DFT results

crystal, theory, remark, result
"AlP(111)B (F-43m) on top of ZnS(0001)A (P6_3mc), lattice match 2", r²SCAN+rVV10, -, ideal work of separation (W_sep) 2.77 J m⁻²; minimum distance across the interface d_min 2.34 Å; dipole-induced potential shift at the interface 0.317 eV
Mg(0001) (P6_3/mmc) on top of YP(100) (Fm-3m), r²SCAN+rVV10, -, ideal work of separation (W_sep) 0.949 J m⁻²; minimum distance across the interface d_min 2.56 Å; contact potential across the interface -0.140 eV
I4/mmm Y2BiO2(001) on Pnma SrSnO3(010), r²SCAN+rVV10, this method failed a lab check: work of separation, ideal work of separation (W_sep) 3.21 J m⁻²
P6/mmm NbAu2(10-11) on Pmc21 AlGaN2(010) [wurtzite (10-10)], r²SCAN+rVV10, this method failed a lab check: work of separation, ideal work of separation (W_sep) 2.64 J m⁻²
PrOCl(001) (P4/nmm) on top of PrSF(001) (P4/nmm), r²SCAN+rVV10, -, ideal work of separation (W_sep) 0.962 J m⁻²; minimum distance across the interface d_min 2.90 Å; dipole-induced potential shift at the interface 0.0863 eV
CaF2(110) (Fm-3m) on top of YFeO3(100) (Pnma), r²SCAN+rVV10, -, ideal work of separation (W_sep) 1.24 J m⁻²; minimum distance across the interface d_min 2.18 Å; dipole-induced potential shift at the interface -0.804 eV
NiF2(100) (P4_2/mnm) on top of ZnF2(100) (P4_2/mnm), r²SCAN+rVV10, -, ideal work of separation (W_sep) 1.84 J m⁻²; minimum distance across the interface d_min 1.98 Å; dipole-induced potential shift at the interface 0.217 eV
P63mc CdS(11-20) on I4/mmm Ba2ZrS4(001), r²SCAN+rVV10, -, ideal work of separation (W_sep) 0.887 J m⁻²; minimum distance across the interface d_min 2.63 Å; dipole-induced potential shift at the interface 2.07 eV
InPO4(011) (Cmcm) on top of GeAsSe(001) (Pnna), r²SCAN+rVV10, -, ideal work of separation (W_sep) 0.224 J m⁻²; minimum distance across the interface d_min 3.05 Å; dipole-induced potential shift at the interface 0.422 eV
PbF2(111) (Fm-3m) on top of LuNbO4(010) (C2/c), r²SCAN+rVV10, -, ideal work of separation (W_sep) 0.944 J m⁻²; minimum distance across the interface d_min 2.14 Å; dipole-induced potential shift at the interface -1.16 eV
MgO(100) (Fm-3m) on top of AlInAs2(001) (P-4m2) [zincblende (100)], r²SCAN+rVV10, -, ideal work of separation (W_sep) 0.650 J m⁻²; minimum distance across the interface d_min 2.30 Å; dipole-induced potential shift at the interface -1.32 eV
Au(111) (Fm-3m) on top of Mg3Nb6O11(0001) (P-3m1), r²SCAN+rVV10, this method failed a lab check: work of separation, ideal work of separation (W_sep) 1.60 J m⁻²
ZnF2(100) (P4_2/mnm) on top of MgWO4(010) (P2/c), r²SCAN+rVV10, -, ideal work of separation (W_sep) 1.02 J m⁻²; minimum distance across the interface d_min 1.91 Å; dipole-induced potential shift at the interface 1.28 eV
Imm2 SrSi6N8(100) on Pnma ScAlO3(110), r²SCAN+rVV10, -, ideal work of separation (W_sep) 3.10 J m⁻²; minimum distance across the interface d_min 1.67 Å; dipole-induced potential shift at the interface -0.0437 eV
Mg(0001) (P6_3/mmc) on top of LuS(100) (Fm-3m), r²SCAN+rVV10, -, ideal work of separation (W_sep) 0.899 J m⁻²; minimum distance across the interface d_min 2.85 Å; contact potential across the interface 1.40 eV
RbCl(100) (Fm-3m) on top of SnS2(0001) (P-3m1), r²SCAN+rVV10, -, ideal work of separation (W_sep) 0.214 J m⁻²; minimum distance across the interface d_min 3.55 Å; dipole-induced potential shift at the interface -0.159 eV